pyrite-type NiS2 (No. 205), (1 1 0) face, d_slab = 7.8 Å; DFT-PBEsol; density of states within about 0.2 eV of the Fermi level 0.689 states/eV per atom
Co2AsI (P-6m2), (11-20) surface, 10.8 Å film; DFT-PBEsol; density of states within about 0.2 eV of the Fermi level 1.035 states/eV per atom